Simulation summary

SiO2/Si0.75Ge0.25(110) interface with the Si0.75Ge0.25 strained to Si, Si dangling bond (backed by three Si, a centre of the Pb family) near the interface, 0.8 Å into the Si0.75Ge0.25 from interface 2 by r2SCAN meta-GGA (remark: one site in one model; shallow levels aren't counted) → thermodynamically stable charge state for all Fermi levels in the Si0.75Ge0.25 gap 0.00 e
Si dangling bond (backed by two Ge and one O) with added Br near the interface of HfO2/SiO2 on Si0.75Ge0.25(001) strained to Si, 0.4 Å into the Si0.75Ge0.25 from interface 4, the lower (001) face of Si0.75Ge0.25 against SiO2 by r2SCAN meta-GGA (remark: one site in one model; shallow levels aren't counted; a lower structure may be missing) → thermodynamically stable charge state for all Fermi levels in the Si0.75Ge0.25 gap 0.00 e